r²SCAN on HSE06 geometries gives In on Sn's site next to Sb on Sn's site in rutile SnO2 (P42/mnm) (charge +1, spin 1/2, about Cs symmetry, nucleus: Sb with 6 O at 1.96 to 2.01 Å, part of the defect, 5.08 Å from the atom with the most spin) an electric quadrupole coupling eQV_zz/h of the antimony-121 nucleus of 59.2 MHz and an atomic spin population (Voronoi partitioning) of 0.000 electrons.